According to PBE+D2, wurtzite aluminum nitride (uniaxial [0001] strain of +2%) has a wavenumber of the lowest-lying optical phonon at the Brillouin zone centre (negative if imaginary) of 223.9 cm⁻¹.

According to GGA-PBE, alpha-lithium nitride (remark: doubtful) has a wavenumber of the lowest-lying optical phonon at the Brillouin zone centre (negative if imaginary) of -65.92 cm⁻¹, an average electronic part of the relative permittivity of 5.883 and an isotropically averaged refractive index n(λ → ∞) of 2.425. Experiment gives it a refractive index of 2.12 (at 589 nm).

According to PET-OMAD-S (machine-learned potential), VTi3Si2Ge2 in Pm has a wavenumber of the lowest-lying optical phonon at the Brillouin zone centre (negative if imaginary) of 141.5 cm⁻¹.

At the PET-OMat-S (machine-learned potential) level, AgY2Ge2 in P4/mbm shows a wavenumber of the lowest-lying optical phonon at the Brillouin zone centre (negative if imaginary) of 46.65 cm⁻¹.